Computed values

At the LAK on r2SCAN geometries level, an O atom (bonded to 3 Ga and 1 Zn; 2.90 Å from the defect) at an O vacancy holding two H (charge +2; as one H on metal and a hydroxyl; the missing O was bonded to 3 Ga; nearest metals Ga at 1.8 Å, Ga at 1.8 Å, Ga at 2.5 Å, Ga at 3.3 Å and Ga at 3.4 Å) in a-GaZnO (Ga:Zn = 5:1) (remark: such values missed their lab check; a learned potential made the glass) shows a ¹⁷O C_Q of -3.09 MHz.
At the r2SCAN on HSE06 geometries level, a fluorine atom occupying an oxygen lattice site neighboring a lutetium atom occupying a hafnium lattice site (FO–LuHf) in baddeleyite-type HfO₂ (charge -1, spin 1/2, on the O site with 3 Hf at a mean 2.08 Å, about C1 symmetry, nucleus: Hf with 7 O at 2.07 to 2.25 Å, 3.2 Å from the atom with the most spin) shows a local spin population from Voronoi analysis of 0.157 electrons.
According to r2SCAN ΔSCF on HSE06 geometries, an O atom (bonded to 1 H at 0.98 Å, 2 Al at 1.97 to 2.08 Å and 1 Ga at 1.98 Å; bonded to the added H; 0.8 Å into the amorphous Al2O3 from the interface at the Ga face (0001) of GaN) at an O vacancy with added 2 H (charge +2; 0.9 Å into the amorphous Al2O3 from the interface at the Ga face (0001) of GaN) in a stack of Al₂O₃/GaN(0001) interface (remark: atoms' shifts narrowly missed their lab check; one small model of the interface; the glass has partly ordered) has an O 1s chemical shift from the average binding energy in the bulk-like region of the amorphous Al₂O₃ in the absence of the defect of 2.42 eV.
At the RPBE//r2SCAN+rVV10 level, the reaction O-H* + O-Sn(iPr)(NMe2)2* → (O)2Sn(iPr)(NMe2)* + HNMe2 (later ligand exchange; following O-H* + Sn(iPr)(NMe2)3 → O-Sn(iPr)(NMe2)2* + HNMe2; the grafted Sn is bonded to one O of the surface) on OH-functionalized amorphous SiO₂ (4.1 groups/nm²) (1.45 nm² supercell) (remark: not checked against measurements; one patch of a glass that a learned potential made) shows an E_rxn to the separated products, at the best site found of -0.25 eV.
According to transition-state theory with Eckart tunneling on ωB97M-V//ωB97X-D3(BJ), the gas-phase silylation Ta((CH3)3CN)(N(CH3)2)3 + SiHCl3 → Ta((CH3)3CN)(N(CH3)2)2(SiCl3) + HN(CH3)2 (remark: not checked against measurements; one step's saddle wasn't found in DFT) has a base-10 logarithm of the limiting high-pressure rate constant k∞ in cm³ molecule⁻¹ s⁻¹ at 100 °C of -22.7, a base-10 logarithm of the limiting high-pressure rate constant k∞ in cm³ molecule⁻¹ s⁻¹ at 200 °C of -21.1, a base-10 logarithm of the limiting high-pressure rate constant k∞ in cm³ molecule⁻¹ s⁻¹ at 300 °C of -20.0 and a base-10 logarithm of the limiting high-pressure rate constant k∞ in cm³ molecule⁻¹ s⁻¹ at 400 °C of -19.3.
At the CCSD(T)//ωB97X-D3(BJ) level, the gas-phase dissociative ionization e⁻ + SiCl3(OtBu) → SiCl3⁺ + OtBu + 2 e⁻ (remark: not checked against measurements) shows a 0 K thermochemical limit for the reaction of 13.04 eV.
According to HSE06, Na on Al's site in wurtzite AlN (P63mc) (charge +2, spin 1, about C3v symmetry, nucleus: Al with 4 N at 1.87 to 1.91 Å, 3.25 Å from the atom with the most spin, mean of 3 alike) (remark: the ground state is unsure; may be spin-contaminated; the isotropic part lacks core polarization) has an a_iso(²⁷Al) of 13.9 MHz and a ²⁷Al anisotropic hyperfine constant b (A∥ = a + 2b) of 0.62 MHz.
According to detailed balance with unit sticking on RPBE//rev-vdW-DF2, the C₂H₄ adsorbate on the Al/Ru-terminated RuAl(110) facet (remark: the same calculation in rev-vdW-DF2 missed its lab check on binding energies) has a common logarithm of the desorption rate coefficient k_des in s⁻¹ at 200 °C of 10.2, a common logarithm of the desorption rate coefficient k_des in s⁻¹ at 300 °C of 11.3 and a common logarithm of the desorption rate coefficient k_des in s⁻¹ at 400 °C of 12.0.